DFT results

monoclinic C<sub>7</sub>H<sub>14</sub>O<sub>6</sub> [C2] was studied in r²SCAN+rVV10, where its nearest neighbours (H–O) equals 0.98 Å, its nearest neighbours (C–H) equals 1.09 Å and its nearest neighbours (C–O) equals 1.41 Å. Within r²SCAN, cubic HfPd<sub>3</sub> [Pm-3m] is found to have a nearest neighbours (Hf–Pd) of 2.82 Å. monoclinic KNaHfS<sub>3</sub> [C2/m] was studied in r²SCAN, where its nearest neighbours (Hf–S) equals 2.56 Å, its nearest neighbours (Na–S) equals 2.79 Å and its nearest neighbours (K–S) equals 3.04 Å. Within r²SCAN, monoclinic K<sub>2</sub>CdPdO<sub>4</sub> [P2/m] is found to have a nearest neighbours (Pd–O) of 2.06 Å, a nearest neighbours (Cd–O) of 2.27 Å and a nearest neighbours (K–O) of 2.59 Å. hexagonal Y<sub>2</sub>IrSi<sub>3</sub> [P6<sub>3</sub>/mmc] was studied in r²SCAN, where its nearest neighbours (Ir–Si) equals 2.35 Å, its nearest neighbours (Y–Ir) equals 3.04 Å and its nearest neighbours (Y–Si) equals 3.05 Å. monoclinic LiYI<sub>3</sub> [P2<sub>1</sub>/m] was studied in r²SCAN+rVV10, where its nearest neighbours (Li–I) equals 2.74 Å and its nearest neighbours (Y–I) equals 3.08 Å. CaNH [Pnma] was studied in r²SCAN, where its nearest neighbours (N–H) equals 1.03 Å and its nearest neighbours (Ca–N) equals 2.30 Å. Ag2CeRb2S4 [C2/m, No. 12] was studied in r²SCAN+rVV10, where its nearest neighbours (Ag–S) equals 2.51 Å, its nearest neighbours (Ce–S) equals 2.75 Å and its nearest neighbours (Rb–S) equals 3.35 Å. Within r²SCAN, cubic HfGa<sub>3</sub> [Pm-3m] is found to have a nearest neighbours (Hf–Ga) of 2.87 Å. Within r²SCAN, orthorhombic SrCa<sub>2</sub>ZnO<sub>4</sub> [Cmcm] is found to have a nearest neighbours (Zn–O) of 1.94 Å, a nearest neighbours (Ca–O) of 2.28 Å and a nearest neighbours (Sr–O) of 2.60 Å. Within r²SCAN, trigonal Pt<sub>2</sub>ZnIn<sub>2</sub> [P-3m1] is found to have a nearest neighbours (Pt–Zn) of 2.67 Å and a nearest neighbours (Pt–In) of 2.76 Å. triclinic C<sub>7</sub>H<sub>11</sub>MnN<sub>5</sub>O<sub>7</sub> [P-1] was studied in r²SCAN+rVV10, where its nearest neighbours (O–H) equals 0.97 Å, its nearest neighbours (N–H) equals 1.02 Å, its nearest neighbours (C–H) equals 1.08 Å, its nearest neighbours (C–O) equals 1.24 Å, its nearest neighbours (C–N) equals 1.33 Å and its nearest neighbours (Mn–O) equals 2.10 Å.